Calculated properties

formula & symmetry & system & functional & result \\
\hline
MgO & - & Se-on-O substitution & DD-RSH-CAM & distance from the Se atom to its nearest neighbour, O (charge +4) 1.74 Å; displacement of the Se atom from the lattice site (charge +4) 1.55 Å; distance from the Se atom to its nearest neighbour, Mg (charge +1) 2.37 Å; displacement of the Se atom from the lattice site (charge +1) 0.00 Å; distance from the Se atom to its nearest neighbour, Mg (charge 0) 2.33 Å; displacement of the Se atom from the lattice site (charge 0) 0.00 Å \\
monoclinic ZrO2 & P2_1/c & Se-on-O substitution, 4e site, 3 Zr + 1 O neighbors, mean distance 2.21 Å & DD-RSH-CAM & distance from the Se atom to its nearest neighbour, O (charge +6) 1.70 Å; displacement of the Se atom from the lattice site (charge +6) 1.81 Å; distance from the Se atom to its nearest neighbour, O (charge +4) 1.75 Å; displacement of the Se atom from the lattice site (charge +4) 1.84 Å; distance from the Se atom to its nearest neighbour, O (charge +2) 1.85 Å; displacement of the Se atom from the lattice site (charge +2) 1.40 Å \\